compound, symmetry, system, theory, remark, electron effective mass m* [m₀]
Ga2PAs, Pmn21, "+2% biaxial strain in the (001) plane, other dimensions held", r²SCAN, -, 0.07
spinel MgRh2O4, Fd-3m, -3% uniaxial strain along [001], PBEsol, doubtful, 0.56
PtS2, -, "two-dimensional (2D) nanosheet, under an in-plane biaxial strain of +2%", PBE, -, 0.41
Na2Ba6BiSbO12, R-3, -, LDA, -, 0.65
Hg2ZnTe3, C2, +1% uniaxial strain along [100], r²SCAN+SOC, -, 0.24
Mg2Zn3S4Se, R3m, "+4.5% biaxial strain in the (0001) plane, other dimensions held", PBE, -, 0.17
CsKGe2Br6, Pm, -, rev-vdW-DF2, -, 0.58
MgZn4O5, I-4m2, -4.5% biaxial (100) strain at constant perpendicular cell length, PBE, -, 0.21
Al2TaNbS8, C2, -, r²SCAN, -, 0.80
ZnSiO3, Pnma, -, r²SCAN, -, 0.32
Hf2ZrSiO8, Amm2, -, TPSS, -, 1.03
La3NbO7, Cmcm, uniaxial [100] strain of +1.2%, r²SCAN, doubtful, 1.55
KBBF (KBe2BO3F2), R32, -, LDA, -, 0.59
AlNO4, P3_121, +3% shear deformation between [0001] and [1-100], r²SCAN, -, 0.58
Cs3AuSe, P63/mmc, -, PBE, -, 0.57
NaNbO3, R3c, -, optB86b-vdW, -, 1.04
SrPbZrTiO6, Pmm2, "+3% uniaxial strain along [001], other dimensions held", PBE, doubtful, 0.89
Sc3Al2N5, Immm, +0.5% (001) biaxial strain, PBEsol, -, 0.31
TiSn3S8, R-3m, -, PBEsol, -, 0.57
cubic AlLaO3, -, "+3% strain along the [110] axis, no transverse cell relaxation", r²SCAN, -, 0.56
Na4PbO4, P-1, -, PBE+D3(BJ), -, 0.38
Ga4Cl7, R-3m, at 6 GPa, PBEsol, -, 0.46
Ba3Sn2, P4_32_12, "-1.5% strain along the [001] axis, no transverse cell relaxation", r²SCAN, "doubtful: the k-points may have missed a band edge, or a crossing of bands", 1.28
Cd5S4Se, R3m, -, PBE, -, 0.11